## Hf3TaP (Pm-3m)
HSE06 results
Poisson's ratio (Voigt–Reuss–Hill average): 0.267
isotropic aggregate VP: 4.575 km/s
transverse wave speed cT in a polycrystalline solid: 2.581 km/s
elastic Debye temperature θD: 306.6 K

## FeBa2SbO6 (Fm-3m, No. 225)
PBEsol results
remark: not the ground state
Poisson's ratio (Voigt–Reuss–Hill average): 0.268
isotropic aggregate VP: 6.155 km/s
transverse wave speed cT in a polycrystalline solid: 3.463 km/s
elastic Debye temperature θD: 485.5 K

## CuCo3Mo2 (R-3m, No. 166)
r2SCAN results
remark: doubtful
Poisson's ratio (Voigt–Reuss–Hill average): 0.322
isotropic aggregate VP: 6.106 km/s
transverse wave speed cT in a polycrystalline solid: 3.131 km/s
elastic Debye temperature θD: 450.1 K

## V2Mo (Fd-3m, No. 227)
PBEsol results
Poisson's ratio (Voigt–Reuss–Hill average): 0.343
isotropic aggregate VP: 6.546 km/s
transverse wave speed cT in a polycrystalline solid: 3.197 km/s
elastic Debye temperature θD: 445.0 K

## B1 cesium iodide
r2SCAN results
Poisson's ratio (Voigt–Reuss–Hill average): 0.303
isotropic aggregate VP: 2.053 km/s
transverse wave speed cT in a polycrystalline solid: 1.091 km/s
elastic Debye temperature θD: 93.15 K
experiment: CsI (CsCl type, Pm-3m): Poisson's ratio = 0.26, longitudinal speed of sound = 2.225 km/s (286 K, Hill average from single-crystal constants, ultrasonic pulse), transverse speed of sound = 1.276 km/s (286 K, Hill average of single-crystal elastic constants, ultrasonic pulse); CsI (Pm-3m): Debye temperature = 124 K (single crystal)

## AgNa3I3Br (Pm-3m, No. 221)
vdW-DF-cx results
Poisson's ratio (Voigt–Reuss–Hill average): 0.293
isotropic aggregate VP: 2.968 km/s
transverse wave speed cT in a polycrystalline solid: 1.607 km/s
elastic Debye temperature θD: 170.9 K

## Co4AlTi3 (Im-3m, No. 229)
PBEsol results
Poisson's ratio (Voigt–Reuss–Hill average): 0.324
isotropic aggregate VP: 6.435 km/s
transverse wave speed cT in a polycrystalline solid: 3.283 km/s
elastic Debye temperature θD: 473.9 K

## GaAuYHg (F-43m, No. 216)
PBEsol results
Poisson's ratio (Voigt–Reuss–Hill average): 0.414
isotropic aggregate VP: 3.132 km/s
transverse wave speed cT in a polycrystalline solid: 1.199 km/s
elastic Debye temperature θD: 149.0 K

## MoNbB2 (Amm2, No. 38)
PBEsol results
Poisson's ratio (Voigt–Reuss–Hill average): 0.224
isotropic aggregate VP: 8.374 km/s
transverse wave speed cT in a polycrystalline solid: 4.997 km/s
elastic Debye temperature θD: 748.2 K

## Cd4In6O12Te (I-43m)
PBEsol results
Poisson's ratio (Voigt–Reuss–Hill average): 0.402
isotropic aggregate VP: 4.270 km/s
transverse wave speed cT in a polycrystalline solid: 1.727 km/s
elastic Debye temperature θD: 214.7 K

## InY3O (Pm-3m, No. 221)
PBEsol results
Poisson's ratio (Voigt–Reuss–Hill average): 0.253
isotropic aggregate VP: 5.053 km/s
transverse wave speed cT in a polycrystalline solid: 2.904 km/s
elastic Debye temperature θD: 348.0 K

## MgAu2Sn (Pm)
PBEsol results
Poisson's ratio (Voigt–Reuss–Hill average): 0.379
isotropic aggregate VP: 3.224 km/s
transverse wave speed cT in a polycrystalline solid: 1.421 km/s
elastic Debye temperature θD: 176.7 K

## CoW2Ti (Imm2, No. 44)
PBEsol results
Poisson's ratio (Voigt–Reuss–Hill average): 0.352
isotropic aggregate VP: 4.891 km/s
transverse wave speed cT in a polycrystalline solid: 2.337 km/s
elastic Debye temperature θD: 322.5 K

## Sc4Sb3Se (Pm-3m, No. 221)
PBEsol results
Poisson's ratio (Voigt–Reuss–Hill average): 0.265
isotropic aggregate VP: 4.873 km/s
transverse wave speed cT in a polycrystalline solid: 2.754 km/s
elastic Debye temperature θD: 318.8 K

## AlZr4N3 (Pm-3m, No. 221)
HSE06 results
Poisson's ratio (Voigt–Reuss–Hill average): 0.256
isotropic aggregate VP: 7.165 km/s
transverse wave speed cT in a polycrystalline solid: 4.102 km/s
elastic Debye temperature θD: 563.8 K

## BiAg3Se4 (P-43m, No. 215)
PBEsol results
Poisson's ratio (Voigt–Reuss–Hill average): 0.425
isotropic aggregate VP: 3.203 km/s
transverse wave speed cT in a polycrystalline solid: 1.155 km/s
elastic Debye temperature θD: 129.7 K